Formula; Space group; Functional; Result
tetragonal YScIn₂ intermetallic; P4/mmm; DFT-r2SCAN; "field gradient Vzz (In) -13.8 ×10²¹ V/m²; field gradient's asymmetry (In) 0.19; quadrupole coupling size (In) 258 MHz; highest NQR line (In) 42.9 MHz"
hexagonal Ca₂LaAg₆ intermetallic; P6/mmm; DFT-r2SCAN; "shear modulus 15.8 GPa; Young's modulus 42.9 GPa; Poisson ratio 0.36; density 6.69 g/cm³; hydrostatic bulk modulus 41.5 GPa; universal anisotropy index 0.84"
(SCl3)(ICl4); P21/c; r²SCAN+rVV10; "mean Bader charge (S) 0.97 e; mean Bader charge (I) 1.16 e; mean Bader charge (Cl) -0.30 e"
orthorhombic TiNbB₃ (titanium niobium boride); Cmcm; DFT-r2SCAN; "field gradient Vzz (Ti) 1.89 ×10²¹ V/m²; field gradient's asymmetry (Ti) 0.71; quadrupole coupling size (Ti) 11.3 MHz; highest NQR line (Ti) 2.28 MHz; field gradient Vzz (Nb) -4.20 ×10²¹ V/m²; field gradient's asymmetry (Nb) 0.21"
Ag7NiF12; R-3; DFT-HSE06; calculated band gap 0.00 eV
monoclinic C₂H₄F₂O₆Pb₂S₂; C2/c; r²SCAN+rVV10; hydrostatic bulk modulus 45.4 GPa
triclinic CaHf₁₅O₃₁ (calcium hafnium oxide); P1; DFT-r2SCAN; "field gradient Vzz (Ca) 6.57 ×10²¹ V/m²; field gradient's asymmetry (Ca) 0.56; quadrupole coupling size (Ca) 6.48 MHz; highest NQR line (Ca) 1.34 MHz"
rhombohedral CePa₂O₇ (cerium protactinium oxide); R3̄m; DFT-r2SCAN; "mean Bader charge (Ce) 2.40 e; mean Bader charge (Pa) 3.01 e; mean Bader charge (O) -1.20 e"
tetragonal RhPt₂Ag intermetallic; P4/mmm; DFT-r2SCAN; "absorption of a small sphere in water (400 to 700 nm) 13 μm²/μm³; absorption of a small sphere in water (700 to 1350 nm) 2.8 μm²/μm³"
monoclinic ordered Sr₀.₅Ca₀.₅At₂; P2/m; DFT-HSE06; "calculated least direct gap 3.71 eV; calculated band gap with spin-orbit coupling 2.77 eV; calculated least direct gap with spin-orbit coupling 2.77 eV"
NbPtAuZn; P4mm; DFT-r2SCAN; "interband ε2 (3 eV) 14; interband ε2 (5 eV) 11"
tetragonal Nb₈RhSb₄Si₂; I4̄2m; DFT-r2SCAN; resistivity times mean free path along worst axis 22.3 ×10⁻¹⁶ Ω m²